First-principles data

Task: estimate the r²SCAN result for a (112̄0)-oriented surface of InCdAsS (R3m) (8.5 Å slab).
Answer: surface energy γ 0.48 J/m2

Task: estimate the rVV10 result for a neutral missing tellurium atom (next to 3 Ge) in Ge₂Bi₂S₂Te₃ (R3m) (36-atom supercell, referenced to the pure elements).
Answer: defect formation enthalpy ΔHf 2.20 eV

Task: estimate the rMS-RPBEl result for the (001) surface of In8Sn (I4/mmm) (10.0 Å film) (remark: doubtful: it includes the strain energy of another functional's geometry).
Answer: surface energy γ 0.29 J/m2

Q: What does SevenNet-l3i5 (machine-learned potential) give for MoTa₇ (Cmmm)?
A: The volume per atom is 18.0 Å³/atom.

Task: estimate the GGA-PBEsol result for manganese incorporated on the phosphorus sublattice (site 2 of 2) in cadmium diphosphide (Pna2₁) (1 in every 16 substituted).
Answer: substitution energy 2.63 eV

Q: What does rev-vdW-DF2 give for a neutral missing iridium atom (next to 12 Ir) in AlIr₇ (Fm3̄m) (32-atom cell, Al-rich growth conditions) (remark: doubtful: it includes the strain energy of another functional's geometry)?
A: The defect formation enthalpy ΔHf is 2.19 eV.

Q: What does r²SCAN+D4 give for a (101̄0)-oriented surface of CuCaAs (P6̄2m) (11.7 Å slab)?
A: The E_vac − E_CBM is 2.30 eV.

Q: What does HSE give for Rb2ZrSb2 (Ibam)?
A: The volume per atom is 44.1 Å³/atom.

Q: What does r²SCAN give for neutral antisite cobalt on the silicon sublattice in Ni₃CoSi₈ (Fmmm) (24-atom supercell, referenced to the pure elements)?
A: The defect formation enthalpy ΔHf is 0.77 eV.

Q: What does GAM give for a (101̄0)-oriented surface of Ga₃N₂P (P31m) (10.2 Å slab) (remark: doubtful: it includes the strain energy of another functional's geometry)?
A: The surface energy γ is 0.38 J/m2.

Task: estimate the HSE result for a neutral missing oxygen atom in aureolin (CoK₃N₆O₁₂) (44-atom supercell, referenced to the pure elements) (remark: doubtful: it includes the strain energy of another functional's geometry).
Answer: defect formation enthalpy ΔHf 2.14 eV

Task: estimate the r²SCAN result for Y substituting for Ba in BaO (P42/mnm) (1 in 16).
Answer: substitution energy -1.59 eV

Q: What does HLE16 give for a neutral N vacancy (site 1 of 8) in ScInAl6N8 (P3m1) (64-atom cell) (remark: doubtful)?
A: The total spin magnetic moment of the cell is 1.007 Bohr magnetons.

Task: estimate the r²SCAN result for NiMn₅ (P6̄2m).
Answer: volume per atom 10.3 Å³/atom

Q: What does PBEsol+U give for Ni₂Ba₆S₇O (C2)?
A: The calculated VBM–CBM gap is 0.95 eV.

Q: What does r²SCAN give for CaMg4La5 (P4/mmm)?
A: The volume per atom is 33.4 Å³/atom.

Task: estimate the GGA-PBEsol result for Hg₂ZnCd₃O₆ (C2/m).
Answer: ΔEf -0.83 eV per atom

Task: estimate the rMS-RPBEl result for Sn₂Sc₃Zr₃ (Fmmm).
Answer: ΔEf -0.41 eV per atom

Task: estimate the GGA-PBEsol result for Pd₁₁NiCo₂Sb₂ (I4/mmm).
Answer: magnetization M 0.43 μ_B/atom

Q: What does GGA-PBEsol give for a neutral W vacancy (site 3 of 3) in W3Mo (C2/m) (32-atom cell, Mo-rich) (remark: doubtful)?
A: The defect formation enthalpy ΔHf is 3.32 eV.

Q: What does GGA-PBEsol give for a (001) film of Sn₂Pd₈Pt (ca. 12 Å thick, in the ordered crystal's own setting, outermost Pd sites occupied by Au)?
A: The WF is 4.82 eV.

Task: estimate the rVV10 result for a neutral missing tellurium atom in PtZrS₃Te (P3m1) (supercell size: 24 atoms).
Answer: electronic DOS in a window of about ±0.4 eV centered on the Fermi energy 0.386 states/eV per atom

Q: What does r²SCAN+rVV10 give for the (010) surface of NiCu2Sn4 (C2/m) (10.3 Å film)?
A: The WF is 4.55 eV.

Task: estimate the GGA-PBEsol result for Zn₂SrK₂Se₂S₂ (Cm).
Answer: volume per atom 26.1 Å³/atom

Q: What does HSE give for ZnMg₇Hg₂Se₂Te₈ (Cm) (remark: doubtful: it includes the strain energy of another functional's geometry)?
A: The E_mix (ref. HgZn₄SeTe₄ and HgMg₄SeTe₄, both R3m) is 0.443 meV/atom.

Task: estimate the MACE-MPA-0 (machine-learned potential) result for Ba2Pb2TaNb3O12 (I4mm).
Answer: bulk modulus K 167 GPa

Q: What does r²SCAN give for Fe₄La₄Si₃Ge₅ (Cm)?
A: The electronic DOS in a window of about ±0.4 eV centered on the Fermi energy is 0.524 states/eV per atom and the E_mix (ref. LaFeSi₂ and LaFeGe₂, both P21/m) is -10.39 meV/atom.

Task: estimate the PET-MAD-S 1.6 (machine-learned potential) result for Ba5As2P (Ama2).
Answer: ΔEf -1.23 eV per atom

Task: estimate the r²SCAN result for a neutral Sb vacancy in Ba6GaSb2 (P31m) (27-atom cell).
Answer: electronic DOS in a window of about ±0.4 eV centered on the Fermi energy 0.971 states/eV per atom

Q: What does r²SCAN give for a (110)-oriented surface of Pd₂Pt₃ (I4/mmm) (7.8 Å slab)?
A: The surface energy γ is 1.92 J/m2.

Task: estimate the HISS result for Hf2VS6 (R-3) (remark: doubtful: the run may have ended in a false, metastable or unconverged electronic or spin state).
Answer: calculated VBM–CBM gap 0.00 eV

Task: estimate the HSE result for a neutral Se vacancy (site 2 of 3) in TaWSe3Te (Imm2) (24-atom cell).
Answer: electronic DOS in a window of about ±0.4 eV centered on the Fermi energy 0.349 states/eV per atom